Computed values

tetragonal EuGa₃Al in I4mm (+1.6% uniaxial strain along [001]) was studied in PBE, where its highest spin magnetic moment among all atomic sites equals 6.560 μ_B, its strain energy Es equals 1.230 meV per atom and its uniaxial stress (+ tensile, − compressive) equals 1.303 GPa.
Within RPBE, CsCl-type NbRu is found to have an electronic density of states near the Fermi level (within about 0.2 eV) of 1.657 states/eV per atom and a mean carrier speed at the Fermi energy of 3.077 10⁵ m/s.
Within RPBE, rock-salt zirconium mononitride in Fm3̄m is found to have an electronic density of states near the Fermi level (within about 0.2 eV) of 0.347 states/eV per atom and a mean carrier speed at the Fermi energy of 9.853 10⁵ m/s.
CrAu4 in I4/m (-1% uniaxial strain along [100]) was studied in MACE-MPA-0 (machine-learned potential), where its strain energy Es equals 0.392 meV per atom and its uniaxial stress (+ tensile, − compressive) equals -0.711 GPa.
Within PBE, rhombohedral magnesium cyanamide in R3̄m is found to have a computed band-gap energy of 3.78 eV.
tetragonal TaWCo₆ in P4/mmm (+0.8% biaxial strain in the (001) plane) was studied in EAM (force field), where its strain energy Es equals 0.231 meV per atom and its average in-plane stress (σxx + σyy)/2 (tensile > 0) equals 0.409 GPa.
Within LDA, hexagonal AuFeP in P6̄2m is found to have an electronic density of states near the Fermi level (within about 0.2 eV) of 0.910 states/eV per atom, a DOS spin polarization near EF of -40.05 % and a highest spin magnetic moment among all atomic sites of 2.504 μ_B.
Within PET-OMAD-S+D3(BJ) (machine-learned potential), tetragonal YLuV₂O₈ in I4̄m2 (+2% biaxial strain in the (001) plane) is found to have a volume per atom of 13.2 A^3/atom.